Calculated properties

1. α-cristobalite SiO2 (101) with a trimethylsiloxy grafting density of 2.4 nm⁻² and a surface OH density of 2.4 nm⁻², surface C atom (bonded to 3 H, and to Si of the adsorbate; 1.0 Å below the adsorbate-free surface's top heavy atom) beside reacted SiH2 (turned into CH5Si (with CH3 from the slab, on Si)), adsorption density 0.61 nm⁻²: HSE06 ΔSCF on r2SCAN+rVV10 geometries (remark: its lab check passed, but had no case like this; one of several forms of this termination; other products may be lower) core-level C 1s binding energy (from the vacuum level of the adsorbate-free surface, calibrated to one measured line) 288.86 eV
2. hydroxylated monoclinic ZrO2 (-111) facet with 4.5 μ-OH groups per nm², C atom (bonded to 3 H and Al; C-Al 1.97 Å) of intact adsorbed AlMe2Cl, adsorption density 0.75 nm⁻²: PBEsol ΔSCF on r2SCAN+rVV10 geometries (remark: its lab check passed, but had no case like this; partly dissociated, with a bond stretched by over 18%; a bond of the surface opens) core-level C 1s binding energy (from the vacuum level of the adsorbate-free surface, calibrated to one measured line) 287.90 eV
3. bare (010) surface of NiSi (space group Pnma, b < a and b < c), C atom (in C6H18N3Sn; bonded to 3 H and N; one of 6 alike) of reacted Sn(NMe2)4 (split into C6H18N3Sn (on Ni and Si) and C2H6N (on Si)), adsorption density 0.44 nm⁻²: r2SCAN ΔSCF on r2SCAN+rVV10 geometries (remark: its lab check passed, but had no case like this; the thin slab distorts; the surface is metastable, as it has a lower form; other products may be lower) core-level C 1s binding energy (from the Fermi level, calibrated to one measured line) 285.64 eV
4. monoclinic HfO2 (-111) surface after fluorination (18.3 × 10¹⁴ F atoms/cm²), C atom (bonded to 3 H and C; C-C 1.54 Å; one of 2 alike) of intact adsorbed AlEt3, adsorption density 0.76 nm⁻²: PBEsol ΔSCF on r2SCAN+rVV10 geometries (remark: its lab check passed, but had no case like this; the surface is metastable, as it has a lower form; partly dissociated, with a bond stretched by over 18%; a bond of the surface opens) core-level C 1s binding energy (from the vacuum level of the adsorbate-free surface, calibrated to one measured line) 290.30 eV
5. clean α-Al2O3(0001), C atom (bonded to 2 H and 2 F) of intact adsorbed CH2F2, adsorption density 0.73 nm⁻²: PBEsol ΔSCF on r2SCAN+rVV10 geometries (remark: its lab check passed, but had no case like this; less sure, as electrons probably drifted into a level that the hole pulls down) core-level C 1s binding energy (from the vacuum level of the adsorbate-free surface, calibrated to one measured line) 295.39 eV
6. pristine Cu(111), C atom (in C2H5; bonded to 2 H and C, and to 3 Cu of the surface) of the adsorbed product of the step ZnEt* → Zn* + Et* (earlier: ZnEt2 dissociates at its bond to Et), adsorption density 1.14 nm⁻²: PBEsol ΔSCF on r2SCAN+rVV10 geometries (remark: its lab check passed, but had no case like this; the product may have lower forms) core-level C 1s binding energy (from the Fermi level, calibrated to one measured line) 283.85 eV
7. clean (100) facet of the cubic polymorph of TaN (distorted structure), C atom (bonded to H, C and 2 Co) of intact adsorbed dicobalt hexacarbonyl tert-butylacetylene, adsorption density 0.65 nm⁻²: RPBE ΔSCF on r2SCAN+rVV10 geometries (remark: its lab check passed, but had no case like this; the thin slab distorts; the surface is metastable, as it has a lower form; a lower magnetic state wasn't used; partly dissociated, with a bond stretched by over 18%; the slab is probably too thin, so it may be 0.4 eV off) core-level C 1s binding energy (from the Fermi level, calibrated to one measured line) 283.56 eV
8. pristine Ta(110), C atom (in C4F2; bonded to F and 2 C, and to Ta of the surface) of reacted hexafluorobutadiene (split into 4 × F (on Ta) and C4F2 (on Ta)), adsorption density 0.81 nm⁻²: r2SCAN ΔSCF on r2SCAN+rVV10 geometries (remark: its lab check passed, but had no case like this; other products may be lower) core-level C 1s binding energy (from the Fermi level, calibrated to one measured line) 285.99 eV